DFT results

solid Hf(C5Me5)(CH6B)3 (CH6B has SMILES [BH3-]C), molecular crystal, space group P43, 4 formula units per primitive cell, hypothetical packing copied from the Zr analogue
functional: rev-vdW-DF2
remark: this method missed its lab check on differences between like compounds; this functional's sublimation energies depend on the pseudopotentials
sublimation energy excluding zero-point and thermal contributions: 118.4 kJ/mol
enthalpy of sublimation at 298 K, estimated as the static sublimation energy minus 2RT: 113.5 kJ/mol
cohesive energy of the crystal relative to unrelaxed molecules: 120.9 kJ/mol
intramolecular energy change on going from the crystal conformation to the relaxed gas-phase conformation: -2.5 kJ/mol

low-density non-crystalline InGaZnO4 (mass density 5.24 g/cm³), In atom (bonded to 6 O; 2.94 Å from the defect) at an O vacancy holding one H (charge -1; as H on metal; the missing O was bonded to 2 Ga and 1 Zn; nearest metals Zn at 1.5 Å, Ga at 1.7 Å, Ga at 2.1 Å, In at 3.3 Å and In at 3.8 Å)
functional: DFT (r2SCAN)
remark: such values missed their lab check, which had only other elements; a learned potential made the glass; metals trap two of the electrons, and in HSE06 such forms are almost never as stable as charge +1
C_Q (e²qQ/h) of ¹¹⁵In: -257 MHz
EFG asymmetry parameter η: 0.70

dissociative attachment of a free electron to SnH2(CF3) (gas phase, products SnH(CF3)⁻ and H)
functional: r2SCAN-D4//ωB97X-D3(BJ)
remark: not checked against measurements
minimum energy thermochemically required for the reaction at 0 K: 0.14 eV

electron-impact ion-pair formation from gas-phase HfCl(NH3) producing HfCl⁻ and NH3⁺
functional: B2GP-PLYP-D3(BJ)//ωB97X-D3(BJ)
remark: not checked against measurements
minimum energy thermochemically required for the reaction at 0 K: 10.87 eV

near-interfacial H_i defect in an a-HfO2/a-Al2O3 stack, within amorphous HfO2, 2.3 Å off interface 2, attached to 1 O in charge state q = +1, to 2 Hf in charge state q = -1
functional: HISS
remark: one site in one model; shallow levels aren't counted; its depth differs with its charge
lowest-formation-energy charge state with the Fermi level at the valence band edge of amorphous HfO2: 1 e
charge state of lowest formation energy at the conduction band minimum of amorphous HfO2: -1 e

Si-N bond breaking by H2O in the water-solvated Si(OH)3-NHBH2 cluster model of SiBN, associative pathway in pure water, 3 extra explicit H2O
functional: ωB97M-V/C-PCM//B3LYP-D4
remark: this method missed its lab check; ωB97M-V's Si-N barriers are far below those from measured etch rates
maximum Gibbs energy rise from the reactants or any minimum to a later transition state at 25 °C: 118.1 kJ/mol
log10(k_Eyring/s⁻¹) per bond at 25 °C in pure water: -7.9

gaseous AuMe3(N2)
functional: PBE0-D3(BJ)
molecular dipole: 1.10 D
HOMO energy, E_HOMO: -6.54 eV
theoretical HOMO–LUMO gap: 4.80 eV
E_ZPVE: 306.7 kJ/mol
absolute entropy at 298 K (standard state): 420 J/(mol K)
harmonic ν̃ of the most intense IR band: 3033 cm^-1

hexagonal GaN, V_N-As_N, charge 0, spin 1/2, about Cs symmetry, nucleus: Ga with 4 N at 1.94 to 1.95 Å, 3.2 Å from the atom with the most spin, mean of 2 alike
functional: hybrid DFT (HSE06)
remark: the isotropic part lacks core polarization
smallest-magnitude principal value of the ⁶⁹Ga hyperfine tensor: 40.3 MHz
⁶⁹Ga A-tensor eigenvalue of intermediate magnitude: 40.6 MHz
principal value of A(⁶⁹Ga) with the greatest magnitude: 47.1 MHz